First-principles data

Formula  Theory  Remark  Base-10 logarithm of the limiting high-pressure rate constant k<sub>∞</sub> in cm³ molecule⁻¹ s⁻¹ at 100 °C  Base-10 logarithm of the limiting high-pressure rate constant k<sub>∞</sub> in cm³ molecule⁻¹ s⁻¹ at 200 °C  Base-10 logarithm of the limiting high-pressure rate constant k<sub>∞</sub> in cm³ molecule⁻¹ s⁻¹ at 300 °C  Base-10 logarithm of the limiting high-pressure rate constant k<sub>∞</sub> in cm³ molecule⁻¹ s⁻¹ at 400 °C
gas-phase protolysis Ru(C2H5)Cp(CO)2 + HCOOH → Ru(C2H5)(HCOO)(CO)2 + CpH  transition-state theory with Eckart tunneling on PW6B95-D3(BJ)//ωB97X-D3(BJ) (ωB97X-V for some structures)  the same calculation in ωB97M-V missed its lab check on rates  -33.5  -29.7  -27.1  -25.3